Compound, Symmetry, Case, Functional, Remark, Result
amorphous Al2O3 with 7.2 F atoms/nm², -, "C atom (bonded to 3 F and C; one of 2 alike) of intact adsorbed hexafluoroacetylacetone (enol), adsorbed at a surface density of 0.90 × 10¹⁴ per cm²", r²SCAN+rVV10, "one small patch, and a learned potential made the glass; the surface is metastable, as it has a lower form", shortest C–F bond length 1.33 Å; largest bonded C–F distance 1.34 Å; C–C bond length 1.54 Å; height h above the top non-H atom of the adsorbate-free slab 2.0 Å
the gas-phase dissociative ionization e⁻ + AsH2(hmds) → AsH(hmds) + H⁺ + 2 e⁻, -, hmds: bis(trimethylsilyl)amido, B2GP-PLYP-D3(BJ)//ωB97X-D3(BJ), not checked against measurements, thermochemical threshold at 0 K 16.34 eV
diamond cubic Si, Fd-3m, "B on Si's site next to S on Si's site, net spin 0 μB at charge +1 and 1 μB at charge 0", HSE06, such energies were too low in their lab check, "vertical emission energy for radiative electron capture at charge state +1 0.25 eV; vertical defect-to-conduction-band transition energy, initial charge 0 0.34 eV; vertical emission energy for radiative hole capture at charge state 0 0.80 eV; vertical hole photoionization energy of the defect in charge state +1 0.89 eV"
the reaction Si2Cl6* → 2 SiCl3* on Co/Si-terminated CoSi(100) precovered with 1.3 iPr-amd per nm², -, "1.56 nm² cell, iPr-amd: N,N'-diisopropylacetamidinate", RPBE//rev-vdW-DF2, "only an estimate, as no saddle converged", "transition-state level on the energy profile, with the gas-phase reactant as zero 2.58 eV"
Ge4Se3S, No. 2, "Ir incorporated on the Ge sublattice (Ir_Ge), ordered alloy, Wyckoff position 2i with 1 S and 2 Se neighbors at an average distance of 2.53 Å", HSE06, "spin-orbit coupling matters here, and is left out; less sure for a partly filled d or f shell; a charge may not be stable", transition level ε(2−/3−) measured from the VBM 1.21 eV; transition level ε(2−/3−) measured down from the CBM 0.26 eV
α-gallium(III) nitride, -, "Ca–Al complex (Ca_Ga–Al_Ga), charge 0, spin 1/2, about C1 symmetry, nucleus: Ca with 4 N at 2.20 to 2.26 Å, part of the defect, 2.26 Å from the atom with the most spin", HSE06, the isotropic part lacks core polarization, ⁴³Ca Fermi-contact hyperfine constant -12.0 MHz; anisotropic ⁴³Ca hyperfine constant b (A∥ = a + 2b) -6.99 MHz
the gas-phase protolysis Ir(CH3O)F5 + CH3OH → Ir(CH3O)2F4 + HF, -, -, PBE0-D3(BJ)//ωB97X-D3(BJ), the same calculation in ωB97M-V missed its lab check on activation energies; one step's saddle wasn't found in DFT; strong spin-orbit coupling is left out, "ΔH≠ at T = 298 K, quartet spin surface, step 2 of 2, relative to separated reactants 81.1 kJ/mol"
tetragonal rutile stannic oxide, -, "Li at an interstitial site (Li_i), q = +1, defect density 1×10²⁰ cm⁻³, without phonon-carrier scattering, orientational average", HSE06 (partly with r²SCAN force constants) + T-matrix and Boltzmann transport, the same calculation in r2SCAN missed its lab check on dopants that give free carriers; the defect's scattering is probably a little low, κ_lat(200 K) 63.8 W/(m·K); κ_lat(400 K) 29.8 W/(m·K); κ_lat(600 K) 19.4 W/(m·K)
free-standing (10-11) film of 6 cation layers cut from hexagonal (P-3m1) La2O3, -, "Miller indices referred to a 3.9 × 3.9 × 6.1 Å cell, 2×1 surface cell, 5 H2O adsorbed per 55 Å² cell on each surface", PBEsol on r²SCAN+rVV10 geometries, the same calculation in r2SCAN+rVV10 missed its lab check, "surface energy σ (mean of both faces, relative to the crystal and free H2O at 0 K) -0.85 J/m^2; ΔE per adsorbed H2O with respect to the clean film (negative when adsorption is favored) -1.394 eV"
ZnO (P63mc) with Nb on 1.39% of the Zn sites (5.9×10²⁰ cm⁻³), -, "periodic array of neutral dopants, at the undoped r2SCAN lattice, site symmetry m, no spin-orbit coupling", LAK on r²SCAN geometries, not checked against measurements, calculated undoped band-gap energy Eg0 1.463 eV
As vacancy in the interfacial region between Al2O3 and the In-terminated InAs(001) substrate, -, "d = 2.0 Å from interface 1 on the InAs side, upper InAs (001) face with cation termination contacting Al2O3, 4×In coordination", r²SCAN, one site in one model; one charge is only metastable; includes a wider rearrangement of the stack; the defect moves or rebonds away from this site; the same calculation in HSE06 missed its lab check, -1/-2 trap level above the InAs valence band edge 1.58 eV
α-cristobalite SiO2(101) with 4.9 single silanols per nm², -, "band of the symmetric C-H stretch of CH3 bonded to C (one mode per cell) at the reacting site after the step O-MoCl4* + BEt3 → O-MoEtCl3* + BEt2Cl (earlier: MoCl5 binds at O-H and loses Cl as HCl), 1.6 nm² cell", PBEsol, such values missed their lab check in r2SCAN+rVV10; the product may have lower forms, vibrational frequency in the harmonic approximation 2917 cm⁻¹
amorphous In-Zn oxide (In:Zn = 5:1), -, "O atom (bonded to 4 In at 2.17 to 2.23 Å), defect-free, quenched sample 3", LAK on r²SCAN geometries, such values missed their lab check; a learned potential made the glass, oxygen-17 quadrupolar coupling C_Q 1.42 MHz
H–Ge(100)(2×1) with one Ge–H bond per dimer atom, -, "F atom (in ClFH; bonded to Cl) of reacted ClF3 (split into ClF (on H) and 2 × F (on Ge)), adsorbed at a surface density of 0.78 × 10¹⁴ per cm²", PBEsol ΔSCF on r²SCAN+rVV10 geometries, "other products may be lower; less sure, as electrons probably drifted into a level that the hole pulls down", "F 1s core-level binding energy (CLBE, from the surface's pre-adsorption vacuum level, aligned to one measured peak) 686.91 eV"
HfZrO4 (HZO), No. 7, "Sr–N complex (Sr_Hf–N_O), alloy with ordered site occupancies, energetically preferred defect structure taken separately for each charge", r²SCAN, not checked against measurements, relaxation volume in charge state 0 16.7 Å3
HfO2, Pca21, "Al on Hf's site next to F on O's site, charge -1, spin 1/2, on the O site with 3 Hf at a mean 2.10 Å, about C1 symmetry, nucleus: Hf with 7 O at 2.05 to 2.23 Å, 3.42 Å from the atom with the most spin", HSE06, "hardly checked against measurements for such a metal; this charge is never the stable one; the electron may be partly the host's own; the orbital term is left out, and may be large; the isotropic part lacks core polarization", smallest-magnitude principal value of the ¹⁷⁷Hf hyperfine tensor 30.8 MHz; intermediate-magnitude principal value of the ¹⁷⁷Hf hyperfine tensor 33.1 MHz; principal component of A(¹⁷⁷Hf) with the largest absolute value 33.8 MHz